the study of adsorption in BEEF-vdW (on RPBE's structures) run on BaYMg17 in R3m, (10-11) surface finished: spread of the adsorption energy of OH over BEEF-vdW's ensemble = 0.29 eV, spread of the adsorption energy of Cl over BEEF-vdW's ensemble = 0.24 eV, spread of the adsorption energy of Cl less that of OH over BEEF-vdW's ensemble = 0.10 eV
r2SCAN+rVV10 run on Al8SbAs7 in F-43m finished: magnetic moment = 0.00 μB/atom
r2SCAN+rVV10 run on LiNbO2 in P63/mmc, (0001) surface finished: semilocal electron affinity = -0.40 eV, semilocal ionisation energy = 1.45 eV
r2SCAN+rVV10 run on Hf₂NbGe₂(2 2 1) in No. 127 finished: work function = 4.16 eV